Computed values

According to PBE, K2PdBr4 in No. 139 (remark: doubtful) has a density of electronic states g(E) within roughly 0.2 eV on either side of the Fermi level of 0.215 states/eV per atom.